First-principles data

With HSE, we obtain for AcWN₃ (P4mm) a computed bandgap of 0.00 eV.
With G0W0 with spin-orbit coupling, we obtain for As₂S₉ (R32) a computed bandgap of 3.96 eV.
Calculations on AgAsO₂F₂ (Cmmm) with HSE yield a computed bandgap of 1.70 eV.
With HSE, we obtain for Na3LaAs2 (P-3m1) a computed bandgap of 1.44 eV.
With HSE, we obtain for BiHf₁₇Sn₆O₄₈ (P2) a computed bandgap of 1.79 eV.
Calculations on ditungsten carbide (Pbcn) with r²SCAN yield a computed bandgap of 0.00 eV. Experimentally, it has a band gap of 0 eV (orthorhombic, metallic, no gap).
With r²SCANh, we obtain for NaDyCu₆O₈ (Pm-3) (remark: 4f levels left out) a computed bandgap of 1.65 eV.
Calculations on Ti₅TcO₁₂ (P-42₁m) with r²SCAN yield a computed bandgap of 0.94 eV.
Calculations on Na₁₅AuMo₈O₃₂ (C2/m) with r²SCAN yield a computed bandgap of 2.49 eV.
Calculations on Cd₂Sn₂As₃P (C2) with HSE yield a computed bandgap of 0.51 eV.
With HSE, we obtain for RaAg₂SiS₄ (I-42m) a computed bandgap of 2.06 eV.
With an optimally tuned hybrid with spin-orbit coupling, we obtain for OsSi₂P₄ (Pc) a computed bandgap of 1.16 eV.
Calculations on La₅Ni₆MoN₁₈ (Cm) with HSE yield a computed bandgap of 0.00 eV.
Calculations on Ca₈Ni₁₅SiO₂₄(O₂)₈ (Pm) with r²SCANh yield a computed bandgap of 1.25 eV.
Calculations on Nb7S12F (P31m) with r²SCAN+rVV10 yield a computed bandgap of 0.00 eV.
With r²SCAN, we obtain for VO (Fm-3m) a computed bandgap of 1.23 eV.
Calculations on In₄B₉N₁₃ (P-3m1) with r²SCAN yield a computed bandgap of 0.49 eV.
Calculations on Ir₂SiO₅ (P-1) with HSE yield a computed bandgap of 2.50 eV.
With r²SCAN+rVV10, we obtain for Cs₅Ba₄Nb₄O₁₆ (Cmmm) a computed bandgap of 0.00 eV.
Calculations on Ba₂LuSi₂O₂Se₄F₃ (P4/mmm) with HSE yield a computed bandgap of 3.13 eV.
Calculations on Ag₂Mg₂₉GeO₃₂ (Cmmm) with r²SCAN yield a computed bandgap of 2.44 eV.
With G0W0 with spin-orbit coupling, we obtain for Ga₂AlGe₃As₃O₁₈ (P321) a computed bandgap of 3.30 eV.
Calculations on Ti₂WNi (Fm-3m) with r²SCAN yield a computed bandgap of 0.00 eV.
With r²SCAN, we obtain for NaTaTe₂ (P6₃/mmc) a computed bandgap of 0.58 eV.
Calculations on BaSi₄O₉ (C2/m) with PBE0 yield a computed bandgap of 7.39 eV.
Calculations on Li₂HgCl₄ (Fd-3m) with HSE yield a computed bandgap of 3.77 eV.
Calculations on Li₂Ca₅(CO₃)₆·2H₂O (Pc) with HSE06+D3 yield a computed bandgap of 6.68 eV.
Calculations on NbBO4 (I41/amd) with r²SCAN yield a computed bandgap of 3.11 eV.
Calculations on Ta₂Te₂O₁₁ (P-1) with HSE yield a computed bandgap of 2.28 eV.
Calculations on SrY₃Si₈CN₁₃ (P3) with r²SCAN0 yield a computed bandgap of 5.47 eV.
With r²SCAN, we obtain for Ca17CuMo5ReO36 (P1) a computed bandgap of 0.87 eV.
Calculations on Mg4Ti7N12 (C2) with r²SCAN yield a computed bandgap of 0.44 eV.